r2SCAN run on Y₂CuGa in No. 225 finished: formation energy = -0.48 eV per atom